Calculated properties

- amorphous In-Ga-Zn-O (In:Ga:Zn = 5:1:6), O atom (neighbours Ga at 1.82 Å (which has 4 O), Zn at 1.87 Å (4 O), Zn at 1.95 Å (5 O); 2.42 Å from the defect) at interstitial H (charge 0; as H on metal; nearest metals Zn at 1.6 Å, Zn at 1.8 Å, Zn at 2.4 Å, Zn at 3.2 Å and Zn at 3.3 Å): HSE06 on r²SCAN geometries (remark: a learned potential made the glass; the structure isn't a minimum in HSE06; this form is never the stable one in HSE06) integrated s spin density within the atom's PAW sphere 0.004 electrons, spin-up minus spin-down p occupancy of the atom's PAW sphere 0.112 electrons
- amorphous InGaZnO₄ (a-InGaZnO₄), In atom (neighbours O at 2.18, 2.20, 2.22, 2.22, 2.25 and 2.32 Å; nearest metal Zn at 3.06 Å; 3.92 Å from the defect) at an O vacancy (charge +1; the missing O was bonded to 2 In and 2 Zn; nearest metals In at 2.1 Å, Zn at 2.4 Å, In at 2.4 Å, Zn at 2.8 Å and Zn at 3.8 Å): LAK on r²SCAN geometries (remark: a learned potential made the glass; it may ionize in a larger cell; this form is never the stable one in HSE06) integrated s spin density within the atom's PAW sphere 0.012 electrons, spin-up minus spin-down p occupancy of the atom's PAW sphere 0.002 electrons, d contribution to the atomic spin moment inside the PAW sphere 0.000 electrons
- a-GaZnO (Ga:Zn = 1:1), O atom (neighbours Ga at 1.90 Å (which has 3 O), Zn at 1.93 Å (3 O), Zn at 2.03 Å (4 O), Zn at 2.22 Å (6 O); 2.54 Å from the defect) at an O vacancy (charge +1; the missing O was bonded to 2 Ga and 2 Zn; nearest metals Ga at 1.8 Å, Ga at 1.8 Å, Zn at 2.3 Å, Zn at 2.4 Å and Zn at 3.5 Å): DFT (r2SCAN) (remark: a learned potential made the glass; this form is never the stable one in HSE06) integrated s spin density within the atom's PAW sphere 0.009 electrons, spin-up minus spin-down p occupancy of the atom's PAW sphere 0.081 electrons
- amorphous In-Ga-Zn-O (In:Ga:Zn = 4:1:1), H atom (neighbours Zn at 1.67 Å (which has 3 O), In at 2.14 Å (5 O); nearest O at 2.39 and 2.71 Å) at an O vacancy holding one H (charge 0; as H on metal; the missing O was bonded to 3 In and 1 Zn; nearest metals In at 1.9 Å, Ga at 1.9 Å, In at 2.5 Å, In at 3.0 Å and Zn at 3.0 Å): HSE06 on r²SCAN geometries (remark: a learned potential made the glass; the structure isn't a minimum in HSE06; it may ionize in a larger cell; this form is never the stable one in HSE06) integrated s spin density within the atom's PAW sphere 0.022 electrons
- a-GaZnO (Ga:Zn = 1:5), Zn atom (neighbours O at 1.88 and 1.92 Å; nearest metal Zn at 2.70 Å; 1.5 Å from the defect) with the most spin in its sphere at an O vacancy (charge +1; the missing O was bonded to 1 Ga and 2 Zn; nearest metals Zn at 1.5 Å, Zn at 1.8 Å, Ga at 2.9 Å, Zn at 3.0 Å and Zn at 3.5 Å): DFT (r2SCAN) (remark: a learned potential made the glass; it may ionize in a larger cell; this form is never the stable one in HSE06) integrated s spin density within the atom's PAW sphere 0.103 electrons, spin-up minus spin-down p occupancy of the atom's PAW sphere 0.060 electrons, d contribution to the atomic spin moment inside the PAW sphere 0.000 electrons
- amorphous In-Ga-Zn-O (In:Ga:Zn = 4:2:3), O atom (neighbours Ga at 1.85 Å (which has 3 O), Zn at 2.03 Å (5 O), Zn at 2.07 Å (4 O), Zn at 2.22 Å (5 O); 3.2 Å from the defect) at an O vacancy (charge +1; the missing O was bonded to 1 In, 1 Ga and 2 Zn; nearest metals Ga at 1.9 Å, Zn at 2.2 Å, Zn at 2.2 Å, In at 2.9 Å and Ga at 3.2 Å): DFT (r2SCAN) (remark: a learned potential made the glass; this form is never the stable one in HSE06) integrated s spin density within the atom's PAW sphere 0.004 electrons, spin-up minus spin-down p occupancy of the atom's PAW sphere 0.080 electrons
- amorphous Ga-Zn oxide (Ga:Zn = 1:2), O atom (neighbours Zn at 1.97 Å (which has 4 O), Zn at 1.98 Å (4 O), Zn at 1.99 Å (5 O), Zn at 2.06 Å (4 O); 2.74 Å from the defect) at an O vacancy (charge +1; the missing O was bonded to 1 Ga and 2 Zn; nearest metals Zn at 1.4 Å, Ga at 1.8 Å, Zn at 3.0 Å, Zn at 3.3 Å and Ga at 3.4 Å): HSE06 on r²SCAN geometries (remark: a learned potential made the glass; this form is never the stable one in HSE06) integrated s spin density within the atom's PAW sphere 0.005 electrons, spin-up minus spin-down p occupancy of the atom's PAW sphere 0.049 electrons
- amorphous In-Ga-Zn-O (In:Ga:Zn = 1:3:6), Zn atom (neighbours O at 1.91, 1.91 and 2.06 Å; nearest metal Ga at 2.88 Å; 1.98 Å from the defect) at an O vacancy (charge +1; the missing O was bonded to 1 In, 1 Ga and 2 Zn; nearest metals Ga at 1.9 Å, Zn at 2.0 Å, Zn at 2.3 Å, In at 2.8 Å and Ga at 3.5 Å): DFT (r2SCAN) (remark: a learned potential made the glass; this form is never the stable one in HSE06) integrated s spin density within the atom's PAW sphere 0.033 electrons, spin-up minus spin-down p occupancy of the atom's PAW sphere 0.039 electrons, d contribution to the atomic spin moment inside the PAW sphere 0.010 electrons
- a-GaZnO (Ga:Zn = 5:1), Ga atom (neighbours O at 1.81, 1.86, 1.88 and 1.93 Å; nearest metal Zn at 2.93 Å; 4.47 Å from the defect) at an O vacancy (charge +1; the missing O was bonded to 3 Ga; nearest metals Ga at 1.9 Å, Ga at 2.1 Å, Ga at 2.2 Å, Zn at 2.9 Å and Ga at 3.0 Å): DFT (r2SCAN) (remark: a learned potential made the glass; it may ionize in a larger cell; this form is never the stable one in HSE06) integrated s spin density within the atom's PAW sphere 0.008 electrons, spin-up minus spin-down p occupancy of the atom's PAW sphere 0.005 electrons, d contribution to the atomic spin moment inside the PAW sphere 0.001 electrons
- amorphous In-Ga-Zn oxide (In:Ga:Zn = 3:1:2), O atom (neighbours Zn at 1.99 Å (which has 4 O), Zn at 2.01 Å (5 O), In at 2.08 Å (6 O), Zn at 2.10 Å (5 O); H at 2.04 Å; 2.04 Å from the defect) at interstitial H (charge 0; as H on metal; nearest metals Zn at 1.7 Å, Zn at 1.9 Å, Zn at 2.7 Å, In at 3.0 Å and Zn at 3.1 Å): HSE06 on r²SCAN geometries (remark: a learned potential made the glass; the structure isn't a minimum in HSE06; this form is never the stable one in HSE06) integrated s spin density within the atom's PAW sphere 0.009 electrons, spin-up minus spin-down p occupancy of the atom's PAW sphere 0.103 electrons
- a-InZnO (In:Zn = 1:3), In atom (neighbours O at 2.12, 2.12, 2.16, 2.25, 2.36 and 2.41 Å; nearest metal In at 3.33 Å; 2.87 Å from the defect) at interstitial H (charge 0; as H on metal; nearest metals Zn at 1.7 Å, Zn at 1.8 Å, Zn at 2.8 Å, Zn at 2.9 Å and In at 2.9 Å): DFT (r2SCAN) (remark: a learned potential made the glass; the structure isn't a minimum in HSE06; this form is never the stable one in HSE06) integrated s spin density within the atom's PAW sphere -0.001 electrons, spin-up minus spin-down p occupancy of the atom's PAW sphere -0.002 electrons, d contribution to the atomic spin moment inside the PAW sphere 0.000 electrons
- a-InZnO (In:Zn = 1:2), O atom (neighbours Zn at 1.99 Å (which has 4 O), Zn at 2.02 Å (4 O), Zn at 2.07 Å (4 O), In at 2.25 Å (5 O); 3.0 Å from the defect) at an O vacancy (charge +1; the missing O was bonded to 2 In and 1 Zn; nearest metals Zn at 1.7 Å, In at 1.8 Å, In at 2.3 Å, In at 3.3 Å and Zn at 3.6 Å): DFT (r2SCAN) (remark: a learned potential made the glass; this form is never the stable one in HSE06) integrated s spin density within the atom's PAW sphere 0.005 electrons, spin-up minus spin-down p occupancy of the atom's PAW sphere 0.078 electrons